Simulation summary

Crystal & Space group & Case & Method & Remark & Mean Fermi velocity [×10⁵ m/s] \\
\hline
monoclinic Ta$_{4}$PdCo$_{2}$Se$_{12}$ & C2/m & relaxed using the r2SCAN functional, b the shortest axis and c the longest & DFT-PBEsol & without dispersion, so weakly bound layers or chains may lie too far apart; its Fermi surface is small, so slight doping could change this greatly & 4.66 \\